First-principles data

Ba2Mg5Zn5 in Pmmm was studied in r²SCAN, where its imaginary dielectric function ε2 (interband only) at 0.5 eV equals 81, its imaginary dielectric function ε2 (interband only) at 0.75 eV equals 48, its imaginary dielectric function ε2 (interband only) at 1 eV equals 38, its imaginary dielectric function ε2 (interband only) at 1.25 eV equals 33, its imaginary dielectric function ε2 (interband only) at 1.5 eV equals 23 and its imaginary dielectric function ε2 (interband only) at 2 eV equals 15. Within r²SCAN, ordered BaIn0.5Ga2Al1.5 in P-4m2, tetragonal is found to have a perceptual lightness L* of 82, an a* of 0.00, a b* of -3 and a chroma C* of 3. Ga4AgPt3La2 in P-4m2, tetragonal was studied in r²SCAN, where its 5d orbital population per La atom (occupied states) equals 2.0, its La 5d-band center vs. EF (occupied states) equals -2.57 eV, its 4f orbital population per La atom (occupied states) equals 0.2, its La 4f-band center vs. EF (occupied states) equals -1.88 eV, its 5d orbital population per Pt atom (occupied states) equals 8.9 and its Pt 5d-band center vs. EF (occupied states) equals -3.46 eV. Within r²SCAN, RhAg2F8 in C2/m, monoclinic is found to have a 4d orbital population per Ag atom (occupied states) of 9.4, a barycentre of the filled part of the Ag 4d band referenced to the valence band edge Ev of -2.52 eV, a 4d orbital population per Rh atom (occupied states) of 6.6, a barycentre of the filled part of the Rh 4d band referenced to the valence band edge Ev of -3.50 eV, a 2p orbital population per F atom (occupied states) of 5.5 and a barycentre of the filled part of the F 2p band referenced to the valence band edge Ev of -3.72 eV. Within r²SCAN, Sn2PtIrLa in P4/nmm, tetragonal is found to have an unscreened Drude plasma energy of 4.34 eV, a lowest bare plasma energy over all polarisations of 2.55 eV, a lowest volume plasmon energy Ep of 14.10 eV, a −ε′/ε″ (633 nm) of 0.30, a solar absorptivity of the opaque material of 42 % and a visible transmittance T_vis at a film thickness of 10 nm of 39 %. In5Pt in I4/mcm, tetragonal was studied in r²SCAN, where its imaginary dielectric function ε2 (interband only) at 3 eV equals 14 and its imaginary dielectric function ε2 (interband only) at 5 eV equals 4.2. Bi2Mg2Eu in P-3m1, trigonal was studied in r2SCAN+rVV10, where its B/G ratio equals 1.46, its compressional wave velocity equals 3.37 km/s, its transverse elastic wave velocity vt equals 2.01 km/s, its average sound velocity equals 2.23 km/s, its Debye temperature (ΘD) equals 212 K and its κL,min equals 0.42 W m-1 K-1. C24H20Cl2N4 in P-1, triclinic was studied in r2SCAN+rVV10, where its effective mass of electrons equals 2.40 m_0. Sr2OSe in P4/nmm, tetragonal was studied in r2SCAN+rVV10 shifted to the HSE06 gap, where its direct absorption edge (α = 1 μm⁻¹) equals 3.80 eV, its calculated absorption onset energy minus bandgap equals 0.38 eV, its direct absorption edge (α = 10 μm⁻¹) equals 4.26 eV, its optical absorption coefficient for vertical transitions at a wavelength of 589 nm equals 0.00 per μm and its photovoltaic efficiency limit of a 0.5 μm film from direct optical transitions equals 0.3 %. Within r²SCAN, InAuSr2 in P21/m, monoclinic is found to have a volume-specific absorption cross-section σ_abs/V of a small sphere in H₂O (400–700 nm) of 44 μm²/μm³ and a volume-specific absorption cross-section σ_abs/V of a small sphere in H₂O (700–1350 nm) of 5.8 μm²/μm³. ZnCa3Sr in Cm, monoclinic was studied in r²SCAN, where its magnetic moment per atom equals 0.0 μB/atom. Within HSE, C2H3Cl3 in P21/c, monoclinic is found to have a calculated direct band gap of 6.66 eV and a calculated E_gap with SO coupling of 6.59 eV. La2CoFeO6 in Fm-3m was studied in r2SCAN+U, where its O NQCC (absolute value) equals 3.78 MHz and its max. NQR freq. (O) equals 1.13 MHz. Within r²SCAN, AlRuSc in I4mm, tetragonal is found to have a bulk elastic modulus of 136 GPa. InRhTi2 in P4/mmm, tetragonal was studied in r²SCAN, where its C11 equals 265 GPa, its C12 equals 66.4 GPa, its C13 equals 77.6 GPa, its C33 equals 212 GPa, its C44 equals 69.4 GPa and its C66 equals 47.8 GPa. Within r²SCAN, Al4Cu3PdLa2 in P-4m2, tetragonal is found to have a DOS(EF) of 0.70 per eV per atom.